r2SCAN+rVV10 gives CaO9Sr6Y2(2-1-11) (P-31m, No. 162) a γ_surf of 0.7 J/m2.

r2SCAN+rVV10 gives Cd2MgSb2 (I4_1/acd, No. 142) (temperature: 300) a κL along c at room temperature (r2SCAN-BTE) of 0.50 W/(m K).

HSE06 hybrid DFT predicts that alpha-HfO8W2 has a computed energy gap of 5.5 eV.

r2SCANh predicts that S4SnZn2 (I-4, No. 82) has a computed lowest direct bandgap of 2.61 eV, a computed fundamental gap including spin–orbit effects of 2.59 eV, a crystallographic density Dx of 4.01 g/cc and an energy relative to the most stable decomposition products of 42 meV per atom.

HSE06 hybrid DFT predicts that CsInRbSb2 (Pnma, No. 62) has a computed energy gap of 1.3 eV.

r2SCAN+rVV10 gives InSe3Si (R-3, No. 148) a mean atomic volume of 25 Å³/atom.

GW (G₀W₀@r2SCAN) gives F2La2N4 (C2/m, No. 12) (start: r²SCAN) a computed energy gap of 3.9 eV.

r2SCAN meta-GGA gives BiCl6Sc (P-31c, No. 163) a mean atomic volume of 31 Å³/atom.